Simulation summary

Formula & Space group & Theory & Curie temperature T$_C$ [K] & Magnetic ordering temperature in the mean-field approximation [K] & T$_{CW}$ [K] & Bandwidth of spin-wave excitations [meV] & Spin-wave stiffness constant D [meV Å²] & Exchange stiffness [pJ/m] \\
\hline
Cs$_2$BeCrSe$_4$ & #70 & r²SCAN+rVV10 & 5.0 & 6.6 & 6.6 & 3.2 & 15 & 0.05 \\